Computed values

1. GeInSbSe4 in I-4m2, using the GeBiSbSe4 cell parameters: DFT (PBE) (remark: doubtful) density of states within about 0.2 eV of the Fermi level 0.256 states/eV per atom